Simulation summary

Calculations on the band of the O-H stretch of weakly hydrogen-bonded OH bonded to Si (one mode per cell) at the reacting site before the step O-H* + O-Ru(EtCp)* → (O)2Ru* + EtCpH (earlier: Ru(EtCp)(dmpd) binds at O-H and loses dmpd as Hdmpd; dmpd = 2,4-dimethylpentadienyl) on a-SiO₂ (4.1 OH/nm²) (cell covering 1.5 square nanometres) with DFT-PBEsol (remark: one small patch, and a learned potential made the glass) yield a mean length of the bonds involved in the stretch of 0.979 Å.